DFT results

Task: estimate the r2SCAN meta-GGA result for ordered Cd₀.₈Zn₀.₂S₀.₆Te₀.₄ in #160 (remark: doubtful: the gap is so narrow that the bands may be inverted).
Answer: average electron effective mass 0.10 m₀

Q: What does HSE06 hybrid DFT give for Ga₅AlP₄Sb₂ in #25 (-1.5% biaxial strain in the (001) plane)?
A: The calculated smallest valence-to-conduction band gap at the same k-point is 1.038 eV, the ΔE vs. the undeformed cell is 4.193 meV atom⁻¹ and the ⟨σ_∥⟩ (tension positive) is -1.985 GPa.

Task: estimate the SCAN result for TaTi3Si8 in C222 (remark: doubtful: it includes the strain energy of another functional's geometry).
Answer: E_form -0.5 eV/atom

Task: estimate the DFT (PBEsol) result for Al3BP3Sb in P3m1 (at 6 GPa).
Answer: N(E) within ~0.2 eV of E_F 0.165 states/eV per atom

Task: estimate the r2SCAN meta-GGA result for RbK2LaBr6 in R3 (+1% biaxial strain in the (0001) plane).
Answer: unit-cell edge length a 8.299 Å, c-axis length 21.13 Å, theoretical density 3.091 g/cc, average nearest-neighbor distance ⟨d_NN⟩ 3.069 Å, minimum first-shell distance around Rb 3.370 Å and longest Rb bond length in the first coordination shell 3.508 Å

Q: What does DSH give for layered perovskite Sr₂TiO₄?
A: The calculated smallest valence-to-conduction band gap at the same k-point is 4.939 eV.

Task: estimate the DFT-LDA result for SrMg₃Ge₂ in #224 (remark: doubtful: it includes the strain energy of another functional's geometry).
Answer: E_mix (ref. Mg₂Ge and Sr₂Ge, both Fm3̄m) 146.3 meV atom⁻¹

Task: estimate the Stillinger-Weber (force field) result for CdHgZn4S2Te4 in C222.
Answer: modulus of rigidity (Hill average) 23.05 GPa, Young's modulus (Voigt–Reuss–Hill average) 61.76 GPa, highest phonon frequency at q = 0 for the cell used in the calculation 407.9 cm^-1, E_mix (ref. CdZn₂STe₂ and HgZn₂STe₂, both I4̄m2) 0.115 meV atom⁻¹, polycrystalline Poisson's ratio ν (Hill average) 0.339 and polycrystalline longitudinal sound velocity 4.005 km s⁻¹